DFT results

α-cristobalite SiO2(101) with 4.9 single silanols per nm², C atom (in a molecule with no bond to the surface; bonded to 3 H and C; one of 4 alike) of intact adsorbed Pd(acac)2, coverage 0.61 per nm² / PBEsol ΔSCF on r2SCAN+rVV10 geometries (remark: its lab check passed, but had no case like this) / core-level C 1s binding energy (from the vacuum level of the adsorbate-free surface, calibrated to one measured line): 290.68 eV
amorphous indium gallium zinc oxide with an atomic ratio of In:Ga:Zn = 1:4:1, Ga atom (bonded to 5 O at 1.87 to 2.05 Å), no defects, quench #5 / HSE06 on r2SCAN geometries (remark: such values missed their lab check; a learned potential made the glass; the sign means little, as η is near 1) / quadrupole coupling C_Q of ⁷¹Ga: -5.6 MHz
c-Si, (Se_Si + As_Si) complex, charge 0, spin 1/2, about C3v symmetry, nucleus: Si with 3 Si at 2.33 to 2.34 Å and 1 Se at 2.41 Å, with the most spin, mean of 3 alike / HSE06 (remark: probably depends on the cell's size) / net spin on the atom (in its Voronoi cell): 0.107 electrons / net s spin on the atom (in its PAW sphere): 0.004 electrons / net p spin on the atom (in its PAW sphere): 0.036 electrons
ordered Hf0.5Zr0.5O2 (Pc), (Sc_Hf + N_O) complex, polar orthorhombic phase, Hf and Zr in alternate (001) planes, charge +1, spin 1/2, on the O site with 2 Hf and 1 Zr at a mean 2.11 Å, about C1 symmetry, nucleus: N with 1 O at 1.39 Å, 1 Sc at 2.08 Å and 1 Zr at 2.21 Å, part of the defect and with the most spin / DD-PBE0 on HSE06 geometries / isotropic ¹⁴N hyperfine coupling a: 26.7 MHz / axial ¹⁴N hyperfine coupling b (A∥ = a + 2b): 39.3 MHz / quadrupole coupling eQVzz/h of ¹⁴N: -7.23 MHz / net spin on the atom (in its Voronoi cell): 0.767 electrons
Ge(100)-(2×1), SH + H on every dimer, non-alternating (all SH on the same side of the dimer row), reaction S-H* + SiH3(NiPr2) → S-SiH3* + HNiPr2 (first ligand exchange), periodic surface cell, 1.28 nm² / transition-state theory on r2SCAN+rVV10 (remark: this method missed its lab check on barriers) / log10 of the rate constant of crossing the barrier in s⁻¹ (from the adsorbed state, 100 °C): 8.7 / log10 of the rate constant of crossing the barrier in s⁻¹ (from the adsorbed state, 200 °C): 9.4 / log10 of the rate constant of crossing the barrier in s⁻¹ (from the adsorbed state, 300 °C): 9.9 / log10 of the rate constant of crossing the barrier in s⁻¹ (from the adsorbed state, 400 °C): 10.2
bixbyite In2O3, point defect Zn_In, site In (C2), neutral defect, 1 unpaired electron, N_def = 1×10²⁰/cm³ / r2SCAN + T-matrix and Boltzmann transport (remark: this method missed its lab check; leaves out scattering by the defect's spin or reorientation; the change in the bonds probably reaches beyond the atoms calculated; sensitive to a small gap between the defect's levels) / reduction of the lattice thermal conductivity at 300 K: 7.5 % / added thermal resistivity at 300 K: 6.0 m K/kW
monoclinic Ga2O3, (Fe_Ga + Be_Ga) complex, charge -1, spin 5/2, on the Ga site with 4 O at a mean 1.84 Å and the Ga site with 6 O at a mean 2.00 Å, about C1 symmetry, nucleus: O with 2 Ga at 1.84 to 1.94 Å and 1 Fe at 1.94 Å, 1.94 Å from the atom with the most spin / DD-PBE0 on HSE06 geometries / isotropic ¹⁷O hyperfine coupling a: -12.7 MHz / axial ¹⁷O hyperfine coupling b (A∥ = a + 2b): -2.55 MHz / quadrupole coupling eQVzz/h of ¹⁷O: 4.15 MHz / net spin on the atom (in its Voronoi cell): 0.139 electrons
3C-SiC (F-43m), (C_Si + B_Si) complex, lowest formation energy configuration for each q / r2SCAN (remark: not checked against measurements) / transition level above valence band (+1/0): 0.06 eV / pressure coefficient of the transition level's height above the valence band (+1/0): -5 meV/GPa / pressure coefficient of the transition level's depth below the conduction band (+1/0): 2 meV/GPa
ZnSe (F-43m), in shear on (111) along [11-2], other stresses relaxed / r2SCAN / lowest phonon frequency (over a small supercell's wavevectors without the translations, negative if imaginary, at 49% shear strain): 1.23 THz
reaction SiH3N(CH3)2* → N(CH3)2* + SiH3* on Si-terminated NbSi2(10-12) precovered with 3.9 N(CH3)2 per nm², cell cross-section 1.53 nm^2 / harmonic transition-state theory on RPBE//rev-vdW-DF2 (remark: the layer rearranges into a higher form than its reference, and a lower one may exist; the barrier may be far too high, as the top wasn't joined to the reactant; a lower path, on which other bonds change too, may exist; no saddle, as the path falls straight to the products; may be too fast, as any rise to the separated fragments isn't counted) / log10 of the reaction probability per collision from the gas (300 °C, if the layer doesn't block it): -30.0
rutile TiO2 (P42/mnm), Al on Ti's site next to interstitial H, charge -1, spin 1/2, about C1 symmetry, nucleus: Al with 6 O at 1.87 to 1.97 Å, part of the defect, 3.49 Å from the atom with the most spin / HSE06 (remark: the isotropic part lacks core polarization) / isotropic ²⁷Al hyperfine coupling a: 0.14 MHz / axial ²⁷Al hyperfine coupling b (A∥ = a + 2b): 0.34 MHz
a 4-atom Al cluster on monolayer 1T-HfS2, lowest form found, unreacted with the surface / r2SCAN+rVV10 (remark: this method missed its lab check) / binding energy per atom against isolated adatoms (positive if bound): 0.09 eV / energy to detach one atom as an isolated adatom: 0.28 eV / energy per atom relative to the bulk metal: 1.26 eV / binding energy per atom against free atoms (positive if bound): 2.48 eV / energy to split into adsorbed clusters of 2 and 2 atoms: 0.66 eV